At the optB88-vdW level, Cd1 O3 Zr1 [Pnma] (remark: doubtful) shows a hole effective mass (harmonic mean over directions) of 4.580 mₑ.
At the r2SCAN-L level, Cd7S2Se2Te3 [R3m] shows a hole effective mass (harmonic mean over directions) of 0.272 mₑ.
According to DFT (LDA), Al1 O6 Sc1 Zn3 [R3m] (at 1.5 GPa) has a hole effective mass (harmonic mean over directions) of 1.100 mₑ.
According to DFT (r2SCAN), Ge1 O8 Ti2 Zr1 [Cm] (at 5 GPa) (remark: doubtful) has a hole effective mass (harmonic mean over directions) of 4.566 mₑ.